## Au6In [P4/mmm], Mg dopant on an In site (Mg(In)), substitution level 1/4
LDA results
remark: doubtful: the k-mesh, or the interpolation on it, may be too coarse
average DOS within approximately ±0.4 eV of the Fermi level: 0.299 states/eV per atom

## Li2ZnSi(0001) surface [P63/mmc], slab thickness = 12.2 Å
PBEsol results
remark: doubtful
WF: 2.32 eV

## Rb3NbSe3Te [Cmc21]
PBEsol results
formation energy from the elements: -0.99 eV per atom

## MgSb2F8 [C2/m]
SCAN results
remark: doubtful
electron effective mass m*: 1.37 m₀

## barium oxide, (10-10) film, ~8 Å thick
HISS+SOC results
calculated band gap: 3.07 eV

## PoSbBr [P3m1], sheet, 1 layer
PET-MAD-S 1.6+D3(BJ) (machine-learned potential) results
formation energy from the elements: -0.31 eV per atom

## La2PdNi3As4 [P-4m2], neutral La vacancy (V(La)), simulation box of 30 atoms
PBEsol results
average DOS within approximately ±0.4 eV of the Fermi level: 0.554 states/eV per atom

## Zr4PtCu, (100) film, ca. 10 Å thick, outermost zirconium exchanged for titanium
HSE06 results
average DOS within approximately ±0.2 eV of the Fermi level: 0.972 states/eV per atom

## lithium permanganate [Cmcm], Mg dopant on a Li site (Mg(Li)), substitution level 1/8
r2SCAN+rVV10 results
energy of substitution: -2.27 eV

## YMn2GeSi, (100) film, about 8 Å thick, with Fe for the outermost Mn
AM05 results
average DOS within approximately ±0.2 eV of the Fermi level: 0.740 states/eV per atom
spin polarisation near the Fermi level: -20.86 %
largest local spin magnetic moment μ_spin: 1.934 μB

## CaF2 [Pnma], Ti substituting for Ca, 1 in 8
r²SCAN results
energy of substitution: 3.46 eV

## YPt2Al(11-20) surface [P63/mmc], slab thickness = 10.8 Å
MACE-MPA-0 (machine-learned potential) results
surface energy γ: 1.30 J/m2